First-principles data

When InP (F-43m) with 6.25% of the In atoms replaced by Sc (1.2×10²¹ cm⁻³) (periodic array of neutral dopants, at the undoped r2SCAN+rVV10 lattice, no spin-orbit coupling) is calculated with LAK on r2SCAN geometries (remark: not checked against measurements), the dopant-induced VB edge shift (host-core reference) is -0.131 eV, the unfolded weight at the valence band edge Ev is 91 %, the Sc-projected weight of the valence-band edge is 4.7 %, the host-core-aligned shift of the conduction band minimum (CBM) with doping is 0.136 eV, the spectral weight PKm(k) of the conduction band edge state is 94 % and the Sc character at the bottom of the conduction band is 0.6 %.
We ran HSE06 on r2SCAN geometries on cubic BN (F-43m) with Sn on 6.25% of the B sites (5.3×10²¹ cm⁻³) (periodic array of neutral dopants, at the undoped r2SCAN lattice, no spin-orbit coupling) (remark: not checked against measurements) and found that its dopant-induced VB edge shift (host-core reference) is -0.034 eV, its unfolded weight at the valence band edge Ev is 84 %, its Sn-projected weight of the valence-band edge is 4.9 %, its host-core-aligned shift of the conduction band minimum (CBM) with doping is -0.504 eV, its spectral weight PKm(k) of the conduction band edge state is 93 % and its Sn character at the bottom of the conduction band is 21 %.
We ran HSE06 on r2SCAN geometries on cubic BN (F-43m) containing 5.3×10²¹ cm⁻³ substitutional S on N sites (6.25% site fraction) (periodic array of neutral dopants, at the undoped r2SCAN lattice, no spin-orbit coupling) (remark: not checked against measurements) and found that its dopant-induced VB edge shift (host-core reference) is 0.059 eV, its unfolded weight at the valence band edge Ev is 95 %, its S-projected weight of the valence-band edge is 8.8 %, its host-core-aligned shift of the conduction band minimum (CBM) with doping is -0.546 eV, its spectral weight PKm(k) of the conduction band edge state is 98 % and its S character at the bottom of the conduction band is 12 %.